Computed values

Task: estimate the r2SCAN result for Ca2Al3Ge [Cm].
Answer: crystal density 2.94 g/cm3, E_compound − E_competing phases 80 meV atom⁻¹, cohesive energy per atom 3.53 eV/atom and DOS at E_F 0.39 per eV per atom

Q: What does r2SCAN+rVV10 give for InSb3Te6 [P21/m]?
A: The crystal density is 6.20 g/cm3, the E_compound − E_competing phases is 21 meV atom⁻¹ and the cohesive energy per atom is 2.79 eV/atom.

Q: What does r2SCAN give for Ca3Al3SbSi2O14 [No. 150]?
A: The crystal density is 3.66 g/cm3, the E_compound − E_competing phases is 3 meV atom⁻¹ and the cohesive energy per atom is 6.07 eV/atom.

Task: estimate the r2SCAN result for Fe5GaGe2 [No. 63].
Answer: crystal density 7.91 g/cm3, E_compound − E_competing phases 108 meV atom⁻¹, cohesive energy per atom 4.22 eV/atom and DOS at E_F 0.46 per eV per atom

Task: estimate the r2SCAN+U result for Ca2CuSb2O8 [C2/m].
Answer: crystal density 4.99 g/cm3 and E_compound − E_competing phases 72 meV atom⁻¹

Q: What does r2SCAN give for TaMo2Be2 [No. 127]?
A: The crystal density is 10.07 g/cm3, the E_compound − E_competing phases is 6 meV atom⁻¹, the cohesive energy per atom is 5.64 eV/atom and the DOS at E_F is 0.32 per eV per atom.

As measured, YAgTe2 (P-421m) has a density of 6.45 g/cm³ (tetragonal, AgGdTe2 type, X-ray).
Q: What does r2SCAN give for YAgTe2 [No. 113]?
A: The crystal density is 6.27 g/cm3, the E_compound − E_competing phases is 4 meV atom⁻¹ and the cohesive energy per atom is 3.98 eV/atom.

Task: estimate the r2SCAN result for PtSnTe [No. 198].
Answer: crystal density 10.46 g/cm3, E_compound − E_competing phases 14 meV atom⁻¹ and cohesive energy per atom 4.29 eV/atom

Task: estimate the r2SCAN+rVV10 result for Zn4TeSe3 [No. 121].
Answer: crystal density 5.47 g/cm3, E_compound − E_competing phases 14 meV atom⁻¹ and cohesive energy per atom 2.91 eV/atom

In experiments on Ca3Al2O6 (cubic, Pa-3), the density is 3.02 g/cm³.
Task: estimate the r2SCAN result for Ca3Al2O6 [I4/mmm].
Answer: crystal density 3.56 g/cm3, E_compound − E_competing phases 42 meV atom⁻¹ and cohesive energy per atom 6.02 eV/atom

Task: estimate the r2SCAN result for U2Co2In [P4/mbm].
Answer: crystal density 12.56 g/cm3, E_compound − E_competing phases 97 meV atom⁻¹, cohesive energy per atom 4.63 eV/atom and DOS at E_F 1.20 per eV per atom

Q: What does r2SCAN give for SnSi2O6 [No. 15]?
A: The crystal density is 4.12 g/cm3, the E_compound − E_competing phases is 52 meV atom⁻¹ and the cohesive energy per atom is 5.88 eV/atom.

Task: estimate the r2SCAN result for NbMnPd6 [No. 123].
Answer: crystal density 10.81 g/cm3, E_compound − E_competing phases -33 meV atom⁻¹, cohesive energy per atom 4.73 eV/atom and DOS at E_F 0.25 per eV per atom

Q: What does r2SCAN give for La3Co4Si4 [No. 71]?
A: The crystal density is 6.30 g/cm3, the E_compound − E_competing phases is 103 meV atom⁻¹, the cohesive energy per atom is 5.03 eV/atom and the DOS at E_F is 0.70 per eV per atom.

Q: What does r2SCAN give for TaNb [No. 221]?
A: The crystal density is 12.61 g/cm3, the E_compound − E_competing phases is 11 meV atom⁻¹, the cohesive energy per atom is 7.15 eV/atom and the DOS at E_F is 1.32 per eV per atom.

Q: What does r2SCAN give for Ni19Ge12 [No. 5]?
A: The crystal density is 8.63 g/cm3, the E_compound − E_competing phases is 1 meV atom⁻¹, the cohesive energy per atom is 4.62 eV/atom and the DOS at E_F is 0.57 per eV per atom.

Q: What does r2SCAN give for HgTh2N2 [No. 139]?
A: The crystal density is 10.60 g/cm3, the E_compound − E_competing phases is -34 meV atom⁻¹, the cohesive energy per atom is 5.90 eV/atom and the DOS at E_F is 0.32 per eV per atom.

Q: What does r2SCAN give for BaTm2O4 [Cmcm]?
A: The crystal density is 8.47 g/cm3 and the E_compound − E_competing phases is 48 meV atom⁻¹.

Q: What does r2SCAN give for Zr6ON2 [No. 162]?
A: The crystal density is 6.83 g/cm3, the E_compound − E_competing phases is 24 meV atom⁻¹, the cohesive energy per atom is 6.73 eV/atom and the DOS at E_F is 0.72 per eV per atom.

Q: What does r2SCAN give for Ba3CdO4 [No. 167]?
A: The crystal density is 6.26 g/cm3, the E_compound − E_competing phases is 77 meV atom⁻¹ and the cohesive energy per atom is 4.65 eV/atom.

As measured, Ti3SiC2 (P63/mmc) has a density of 4.52 g/cm³ (theoretical density from lattice parameters).
Task: estimate the rev-vdW-DF2 result for α-titanium carbosilicide.
Answer: crystal density 4.54 g/cm3, E_compound − E_competing phases -25 meV atom⁻¹ and DOS at E_F 0.37 per eV per atom

Task: estimate the rev-vdW-DF2 result for Y2Au [No. 62].
Answer: crystal density 8.03 g/cm3, E_compound − E_competing phases -47 meV atom⁻¹ and DOS at E_F 0.97 per eV per atom

As measured, LiIn (Fd-3m) has a density of 5.158 g/cm³ (single crystal, 293 K).
Q: What does r2SCAN give for NaTl-type LiIn?
A: The crystal density is 5.07 g/cm3, the E_compound − E_competing phases is 12 meV atom⁻¹, the cohesive energy per atom is 2.35 eV/atom and the DOS at E_F is 0.16 per eV per atom.

Q: What does r2SCAN give for BaAgZn [No. 194]?
A: The crystal density is 5.95 g/cm3, the E_compound − E_competing phases is 19 meV atom⁻¹, the cohesive energy per atom is 2.38 eV/atom and the DOS at E_F is 0.70 per eV per atom.

Q: What does PBEsol give for DyCo2Ge2 [No. 139]?
A: The crystal density is 9.31 g/cm3, the E_compound − E_competing phases is -77 meV atom⁻¹ and the DOS at E_F is 0.59 per eV per atom.

Q: What does r2SCAN give for Y9AlGe3S21 [R3]?
A: The crystal density is 3.92 g/cm3, the E_compound − E_competing phases is -4 meV atom⁻¹ and the cohesive energy per atom is 5.16 eV/atom.

Q: What does r2SCAN+rVV10 give for Zr3SnO8 [No. 121]?
A: The crystal density is 6.37 g/cm3, the E_compound − E_competing phases is 47 meV atom⁻¹ and the cohesive energy per atom is 6.98 eV/atom.

Task: estimate the r2SCAN result for Zn3MnS4 [No. 156].
Answer: crystal density 3.93 g/cm3, E_compound − E_competing phases 10 meV atom⁻¹ and cohesive energy per atom 3.44 eV/atom

As measured, Bi4Ta2O11 (phase not stated) has a density of 9.306 g/cm³ (from XRD lattice parameters).
Task: estimate the r2SCAN+rVV10 result for Bi4Ta2O11 [No. 2].
Answer: crystal density 9.40 g/cm3, E_compound − E_competing phases -3 meV atom⁻¹ and cohesive energy per atom 5.58 eV/atom

Q: What does r2SCAN give for Ca2Ge3O8 [No. 12]?
A: The crystal density is 4.68 g/cm3, the E_compound − E_competing phases is 18 meV atom⁻¹ and the cohesive energy per atom is 5.33 eV/atom.

Task: estimate the r2SCAN result for K3Sr3Zn [No. 44].
Answer: crystal density 1.84 g/cm3, E_compound − E_competing phases 146 meV atom⁻¹ and DOS at E_F 0.98 per eV per atom

Q: What does r2SCAN give for MoGaGe [No. 43]?
A: The crystal density is 8.76 g/cm3, the E_compound − E_competing phases is 31 meV atom⁻¹, the cohesive energy per atom is 4.25 eV/atom and the DOS at E_F is 0.59 per eV per atom.